Simulation summary

compound  space group  functional  remark  formation energy referenced to the Immm phases of TiRu3O8 and TiGe3O8 [meV/atom]
TiRu2GeO8  Immm  PBEsol  doubtful  65.56